First-principles data

With r2SCAN, we obtain for Al₃CoSc₃Si₂ (space group P6̄2m, hexagonal) an unscreened Drude plasma energy of 2.89 eV, a minimum principal-axis bare plasma energy ħω_p,min of 2.80 eV, a lowest plasmon energy of 16.31 eV, an absorptance averaged over the solar spectrum in the opaque limit of 49 %, a T_vis of a 10 nm film of 20 % and a hyperbolic bandwidth of 0.00 eV. Calculations on Cu₂ScY (space group Amm2, orthorhombic) with r2SCAN yield an unscreened Drude plasma energy of 3.57 eV, a minimum principal-axis bare plasma energy ħω_p,min of 3.12 eV, a lowest plasmon energy of 12.78 eV, a localised surface plasmon Q factor (−ε_1/ε_2) for 633 nm light of 0.88, an absorptance averaged over the solar spectrum in the opaque limit of 39 % and a T_vis of a 10 nm film of 44 %. With r2SCAN, we obtain for LaRb₂F₆ (space group P6̄2m, hexagonal) an unscreened Drude plasma energy of 0.65 eV, a minimum principal-axis bare plasma energy ħω_p,min of 0.44 eV, a lowest plasmon energy of 1.14 eV, an energy width of the transparent range above the plasmon of 9.05 eV, an absorptance averaged over the solar spectrum in the opaque limit of 90 % and a T_vis of a 10 nm film of 99 %. With r2SCAN, we obtain for Ga₂InMg (space group P4/mmm, tetragonal) an unscreened Drude plasma energy of 9.59 eV, a minimum principal-axis bare plasma energy ħω_p,min of 9.42 eV, a lowest plasmon energy of 12.68 eV, a localised surface plasmon Q factor (−ε_1/ε_2) for 633 nm light of 2.1, an absorptance averaged over the solar spectrum in the opaque limit of 12 % and a T_vis of a 10 nm film of 13 %. With r2SCAN, we obtain for Sn₄ZnIr₃Ba₂ (space group P4̄m2, tetragonal) an unscreened Drude plasma energy of 3.89 eV, a minimum principal-axis bare plasma energy ħω_p,min of 2.49 eV, a lowest plasmon energy of 11.76 eV, a localised surface plasmon Q factor (−ε_1/ε_2) for 633 nm light of 0.42, an absorptance averaged over the solar spectrum in the opaque limit of 40 % and a T_vis of a 10 nm film of 36 %. With r2SCAN, we obtain for ScRuCuAl (space group Pmmm) an unscreened Drude plasma energy of 5.59 eV, a minimum principal-axis bare plasma energy ħω_p,min of 4.69 eV, a lowest plasmon energy of 16.60 eV, an absorptance averaged over the solar spectrum in the opaque limit of 44 %, a T_vis of a 10 nm film of 29 % and a hyperbolic bandwidth of 0.00 eV. With r2SCAN, we obtain for CdRh₃Zr₂ (space group P3̄m1, trigonal) an unscreened Drude plasma energy of 4.15 eV, a minimum principal-axis bare plasma energy ħω_p,min of 3.69 eV, a lowest plasmon energy of 13.07 eV, an absorptance averaged over the solar spectrum in the opaque limit of 48 %, a T_vis of a 10 nm film of 29 % and a hyperbolic bandwidth of 0.00 eV. With r2SCAN, we obtain for Al₅Pd₃Ca (space group Cmcm, orthorhombic) an unscreened Drude plasma energy of 4.51 eV, a minimum principal-axis bare plasma energy ħω_p,min of 3.07 eV, a lowest plasmon energy of 14.81 eV, a localised surface plasmon Q factor (−ε_1/ε_2) for 633 nm light of 0.98, an absorptance averaged over the solar spectrum in the opaque limit of 33 % and a T_vis of a 10 nm film of 41 %. With r2SCAN, we obtain for AlNbAu₂ (space group P4/mmm, tetragonal) an unscreened Drude plasma energy of 6.23 eV, a minimum principal-axis bare plasma energy ħω_p,min of 5.17 eV, a lowest plasmon energy of 13.25 eV, an absorptance averaged over the solar spectrum in the opaque limit of 40 %, a T_vis of a 10 nm film of 23 % and a hyperbolic bandwidth of 0.00 eV. With r2SCAN, we obtain for AgCu₆ (space group I4/mmm, tetragonal) an unscreened Drude plasma energy of 8.75 eV, a minimum principal-axis bare plasma energy ħω_p,min of 8.49 eV, a localised surface plasmon Q factor (−ε_1/ε_2) for 633 nm light of 1.4, an absorptance averaged over the solar spectrum in the opaque limit of 19 %, a T_vis of a 10 nm film of 41 % and a hyperbolic bandwidth of 0.00 eV. With r2SCAN, we obtain for Ir3PdSi4 (space group Pm) an unscreened Drude plasma energy of 3.61 eV, a minimum principal-axis bare plasma energy ħω_p,min of 1.80 eV, a lowest plasmon energy of 21.36 eV, an absorptance averaged over the solar spectrum in the opaque limit of 56 %, a T_vis of a 10 nm film of 31 % and a hyperbolic bandwidth of 0.37 eV. With r2SCAN, we obtain for CuPdRhSb (space group F4̄3m, cubic) an unscreened Drude plasma energy of 6.39 eV, a lowest plasmon energy of 18.02 eV, a localised surface plasmon Q factor (−ε_1/ε_2) for 633 nm light of 0.24, an absorptance averaged over the solar spectrum in the opaque limit of 40 %, a T_vis of a 10 nm film of 41 % and an interband ε_2 averaged over 800–2500 nm of 10. With r2SCAN, we obtain for Ag₄PtY₅ (space group P4/mmm, tetragonal) an unscreened Drude plasma energy of 4.92 eV, a minimum principal-axis bare plasma energy ħω_p,min of 4.61 eV, a lowest plasmon energy of 11.53 eV, a localised surface plasmon Q factor (−ε_1/ε_2) for 633 nm light of 0.66, an absorptance averaged over the solar spectrum in the opaque limit of 38 % and a T_vis of a 10 nm film of 53 %. Calculations on PtNi₂Sc (space group P4/mmm, tetragonal) with r2SCAN yield an unscreened Drude plasma energy of 4.10 eV, a minimum principal-axis bare plasma energy ħω_p,min of 3.98 eV, a lowest plasmon energy of 11.62 eV, an absorptance averaged over the solar spectrum in the opaque limit of 41 %, a T_vis of a 10 nm film of 12 % and a hyperbolic bandwidth of 0.00 eV. With r2SCAN, we obtain for Co₅ZrSc₄ (space group P4/mmm, tetragonal) an unscreened Drude plasma energy of 4.26 eV, a minimum principal-axis bare plasma energy ħω_p,min of 4.12 eV, a lowest plasmon energy of 13.81 eV, an absorptance averaged over the solar spectrum in the opaque limit of 50 %, a T_vis of a 10 nm film of 24 % and a hyperbolic bandwidth of 0.00 eV. Calculations on Ba2RhIrSn4 (space group Amm2) with r2SCAN yield an unscreened Drude plasma energy of 3.86 eV, a minimum principal-axis bare plasma energy ħω_p,min of 2.85 eV, a lowest plasmon energy of 11.88 eV, an absorptance averaged over the solar spectrum in the opaque limit of 49 %, a T_vis of a 10 nm film of 41 % and a hyperbolic bandwidth of 0.00 eV. Calculations on Rh₆TiMg₅ (space group Cmmm, orthorhombic) with r2SCAN yield an unscreened Drude plasma energy of 5.56 eV, a minimum principal-axis bare plasma energy ħω_p,min of 5.36 eV, a lowest plasmon energy of 7.82 eV, a localised surface plasmon Q factor (−ε_1/ε_2) for 633 nm light of 0.05, an absorptance averaged over the solar spectrum in the opaque limit of 38 % and a T_vis of a 10 nm film of 25 %. With r2SCAN, we obtain for Mo₅W₂V₅ (space group C2/m, monoclinic) an unscreened Drude plasma energy of 5.80 eV, a minimum principal-axis bare plasma energy ħω_p,min of 5.43 eV, a lowest plasmon energy of 11.15 eV, a localised surface plasmon Q factor (−ε_1/ε_2) for 633 nm light of 0.07, an absorptance averaged over the solar spectrum in the opaque limit of 34 % and a T_vis of a 10 nm film of 16 %. With r2SCAN, we obtain for Mg2FeRh4Sn (space group P4/mmm) an unscreened Drude plasma energy of 4.09 eV, a minimum principal-axis bare plasma energy ħω_p,min of 4.00 eV, a lowest plasmon energy of 16.77 eV, an absorptance averaged over the solar spectrum in the opaque limit of 44 %, a T_vis of a 10 nm film of 20 % and a hyperbolic bandwidth of 0.00 eV. Calculations on NiCo₂Fe (space group I4̄m2, tetragonal) with r2SCAN yield an unscreened Drude plasma energy of 6.83 eV, a minimum principal-axis bare plasma energy ħω_p,min of 6.53 eV, a lowest plasmon energy of 11.99 eV, a localised surface plasmon Q factor (−ε_1/ε_2) for 633 nm light of 0.29, an absorptance averaged over the solar spectrum in the opaque limit of 33 % and a T_vis of a 10 nm film of 20 %. Calculations on Ga₃La₂Ge₂ (space group C2/m, monoclinic) with r2SCAN yield an unscreened Drude plasma energy of 3.58 eV, a minimum principal-axis bare plasma energy ħω_p,min of 2.92 eV, a lowest plasmon energy of 13.70 eV, an absorptance averaged over the solar spectrum in the opaque limit of 46 %, a T_vis of a 10 nm film of 19 % and a hyperbolic bandwidth of 0.00 eV. With r2SCAN, we obtain for IrLa₂CaSr (space group P4/mmm, tetragonal) an unscreened Drude plasma energy of 2.62 eV, a minimum principal-axis bare plasma energy ħω_p,min of 2.28 eV, a lowest plasmon energy of 9.98 eV, an absorptance averaged over the solar spectrum in the opaque limit of 45 %, a T_vis of a 10 nm film of 31 % and a hyperbolic bandwidth of 0.00 eV. Calculations on Rh₂SiSb (space group Pmn2₁, orthorhombic) with r2SCAN yield an unscreened Drude plasma energy of 3.68 eV, a minimum principal-axis bare plasma energy ħω_p,min of 2.65 eV, a lowest plasmon energy of 19.51 eV, an absorptance averaged over the solar spectrum in the opaque limit of 52 %, a T_vis of a 10 nm film of 23 % and a hyperbolic bandwidth of 0.13 eV. Calculations on Ti4MoSe4 (space group I4/m) with r2SCAN yield an unscreened Drude plasma energy of 2.43 eV, a minimum principal-axis bare plasma energy ħω_p,min of 2.33 eV, a lowest plasmon energy of 21.43 eV, an absorptance averaged over the solar spectrum in the opaque limit of 47 %, a T_vis of a 10 nm film of 28 % and a hyperbolic bandwidth of 0.00 eV.